First-principles data

r2SCAN meta-GGA predicts that a nearest-neighbor C_{i}–N_{i} pair in Si (charge -1, Cs symmetry, local vibrational mode: the 2nd highest of 6) has a harmonic wavenumber ν̃ of 1019 cm⁻¹, a harmonic vibrational frequency (64-site supercell, single k-point) of 1021 cm⁻¹, a harmonic LVM frequency (defect nitrogen as ¹⁵N instead of ¹⁴N) of 993 cm⁻¹, a harmonic frequency with ¹³C substituted for ¹²C at the defect C atom of 1014 cm⁻¹ and a harmonic vibrational frequency with silicon-30 substituted for silicon-28 at a site 1.71 Å from the defect's nitrogen atom of 1016 cm⁻¹.

r²SCAN+rVV10 gives the band of the rock of NH2 bonded to Si (2 modes per cell) at the reacting site before the step N-H* + SiMe3Cl → N-SiMe3* + HCl on (0001) face of beta-Si3N4 carrying 6.0 NH2 sites and 6.0 NH sites per nm² (lateral cell size 1.5 nm²) (remark: such values missed their lab check in r2SCAN+rVV10) an intensity-weighted centroid of the harmonic frequencies of 875 cm⁻¹ and a ν̃_harm with H replaced by ²H of 694 cm⁻¹.

rev-vdW-DF2 predicts that the band of the skeletal bend at C bonded to C and three F (mixed with the skeletal bend at C bonded to C and two O; the 3rd highest in wavenumber of 4 such; 3 modes per cell) at the reacting site after the step OH* + CF3COOH → O2CCF3* + H2O on hydroxylated monoclinic HfO2(-111), with 2.3 terminal OH and 2.3 bridging OH per nm² (1.3 nm² cell) (remark: such values missed their lab check in r2SCAN+rVV10; the product may have lower forms) has an intensity-weighted centroid of the harmonic frequencies of 471 cm⁻¹.

PBEsol at r²SCAN's lattice predicts that the P_{O} defect in InGaZnO4 [P2/m, no. 10] (Ga and Zn ordered in rows, charge +1, C1 but nearly Cs symmetry, local vibrational mode: the only one, mainly a stretch of O-P) (remark: its lab check passed, but had no case like this; the structure may be metastable in r2SCAN; may lie within the host's longitudinal optical band) has a harmonic wavenumber ν̃ of 706 cm⁻¹.

r²SCAN+rVV10 predicts that the band of the rock of CH3 bonded to C (mixed with the rock of CH3 bonded to N; the highest in wavenumber of 3 such; 3 modes per cell) at the reacting site after the step N-H* + Hf(NEtMe)4 → N-Hf(NEtMe)3* + HNEtMe on AlN(10-10), with one NH2 on each top Al and one H on each top N (0.9 nm² cell) (remark: noisy force constants; the product may have lower forms) has an intensity-weighted centroid of the harmonic frequencies of 1083 cm⁻¹.

HSE06 hybrid DFT gives a nearest-neighbor O_{Se}–V_{W} pair in 2H-WSe2 [P63/mmc, no. 194] (2H polytype, at the measured lattice, charge 0, Cs symmetry, local vibrational mode: the 2nd highest of 4, an asymmetric W-O-W stretch) (remark: the ground state's spin is unsure) a harmonic wavenumber ν̃ of 446 cm⁻¹.

GGA-PBEsol gives the band of the scissor of CH2 bonded to C and S (one mode per cell) at the reacting site after the step EtSH → SEt* + H* (EtSH dissociates at a bond to H) on Mo(110) with no preadsorbed species (lateral cell size 1.1 nm²) (remark: such values missed their lab check in r2SCAN+rVV10; the product may have lower forms) a band position (harmonic approximation) of 1381 cm⁻¹.

rev-vdW-DF2 gives the band of the symmetric Si-H stretch of SiH2 bonded to I and O (one mode per cell) at the reacting site before the step O-SiH2I* + H2O → O-SiH2(OH)* + HI (earlier: SiH2I2 binds at O-H and loses I as HI) on OH-terminated α-cristobalite SiO2(101) with 4.9 single Si-OH groups per nm² (lateral cell size 1.6 nm²) (remark: such values missed their lab check in r2SCAN+rVV10) a band position (harmonic approximation) of 2191 cm⁻¹.

HSE06 at r²SCAN's lattice predicts that a nearest-neighbor Al_{Si}–B_{Si} pair in 4H-SiC (4H polytype, charge -1, Cs symmetry, local vibrational mode: the highest of 3) (remark: may lie within the host's longitudinal optical band) has a harmonic wavenumber ν̃ of 996 cm⁻¹.

PBEsol at r²SCAN's lattice predicts that Ca on Ga's site next to Li on Ga's site in wurtzite GaN [P63mc] (charge -2, Cs symmetry, local vibrational mode: the highest of 5 found about its light atoms, mainly a stretch of N-Li, in a phonon gap) (remark: its lab check passed, but had no case like this; the defect has a further local mode, which wasn't calculated; further local modes may be missing) has a harmonic wavenumber ν̃ of 470 cm⁻¹.

r2SCAN meta-GGA gives a nearest-neighbor C_{O}–H_{i} pair in HfZrO4 [Pc, no. 7] (polar orthorhombic phase, Hf and Zr in alternate (001) planes, charge +3, at a 3-fold site of O, C1 symmetry, local vibrational mode: the highest of 5, mainly a stretch of C-H) (remark: the structure may be metastable in r2SCAN) a harmonic wavenumber ν̃ of 3009 cm⁻¹, an ω_harm (defect H → D) of 2200 cm⁻¹ and a harmonic frequency with ¹³C substituted for ¹²C at the defect C atom of 3001 cm⁻¹.

ωB97X-D3(BJ) predicts that gaseous B(OH2)⁺ (singlet, cation of: aquaboron) has a harmonic wave number ν̃ of vibration 1 of 6 in order of increasing energy of 326 cm⁻¹, a harmonic wave number ν̃ of vibration 2 of 6 in order of increasing energy of 676 cm⁻¹, a harmonic wave number ν̃ of vibration 3 of 6 in order of increasing energy of 715 cm⁻¹, a harmonic wave number ν̃ of vibration 4 of 6 in order of increasing energy of 1597 cm⁻¹, a harmonic wave number ν̃ of vibration 5 of 6 in order of increasing energy of 3538 cm⁻¹ and a harmonic wave number ν̃ of vibration 6 of 6 in order of increasing energy of 3626 cm⁻¹.